Calculated properties

tetragonal In2MoO6 (P4_2/mnm) / r2SCAN / formation energy: -1.89 eV per atom
tetragonal CdIn2Po4 (I-4) / r2SCAN+rVV10 / formation energy: -0.30 eV per atom
Sc3IrZn2 (P-3m1) / r2SCAN / formation energy: -0.69 eV per atom
orthorhombic Cs2HfS3 (Cmcm) / r2SCAN+rVV10 / formation energy: -1.78 eV per atom
tetragonal MgHgCd2Te4 (I-42m) / r2SCAN+rVV10 / formation energy: -0.55 eV per atom
monoclinic Ba(N3)Cl (P2_1/m) / r2SCANh / formation energy: -1.06 eV per atom
trigonal Ca2Bi2Se5 (P-3m1) / vdW-DF-cx / formation energy: -1.13 eV per atom
rhombohedral Ba2TeI2 (R-3m) / HSE06+D3 / formation energy: -2.01 eV per atom
monoclinic Ba3V4O13 (C2/c) / PBEsol / formation energy: -2.77 eV per atom
η-Zr3Zn3O / r2SCAN / formation energy: -1.07 eV per atom
monoclinic MgGa2Te2Se2 (C2) / HSE06 / formation energy: -0.76 eV per atom
orthorhombic Sc2GaP (Cmcm) / r2SCAN+rVV10 / formation energy: -1.19 eV per atom
tetragonal LaRuGe3 (I4mm) / r2SCAN / formation energy: -0.66 eV per atom
orthorhombic Sc3ZnC (Imma) / r2SCAN / formation energy: -0.53 eV per atom
monoclinic CrTiVTe4 (Cm) / r2SCAN / formation energy: -0.64 eV per atom
orthorhombic Zn3SeS2 (Imm2) / r2SCAN / formation energy: -0.93 eV per atom
orthorhombic Hf3BN2 (Cmcm) / r2SCAN / formation energy: -1.56 eV per atom
monoclinic BaY4Si5O17 (P2_1/m) / r2SCAN / formation energy: -3.47 eV per atom
trigonal LiScTeSe (P3m1) / r2SCAN / formation energy: -1.56 eV per atom
spinel MnCr2S4 (Fd-3m) / r2SCAN / formation energy: -1.12 eV per atom
tetragonal Rb4Ni3F10 (I4/mmm) / r2SCAN+U / formation energy: -2.69 eV per atom
chalcopyrite BeSiP2 / r2SCAN / formation energy: -0.45 eV per atom
orthorhombic CsEr2Cu3Se5 (Cmcm) / r2SCAN / formation energy: -1.31 eV per atom
AgZnInSe3 (C2221) / HSE06 / formation energy: -0.64 eV per atom